formula & space group & method & result \\
\hline
Sr2HfSnO6 & P4/mmm & GGA-PBEsol & average volume per atom 13.6 Å³ per atom \\
orthorhombic Al1 Cs1 Se1 Te1 & No. 69 & HSE06@PBE & calculated energy gap 2.90 eV \\